{"compound": "KZnAs", "space_group": "P4/nmm", "method": "DFT-r2SCAN", "net magnetic moment [μB per atom]": 0.00}
{"compound": "triclinic Si4B2O11", "space_group": "P-1", "method": "DFT-HSE06", "computed least direct gap [eV]": 7.29}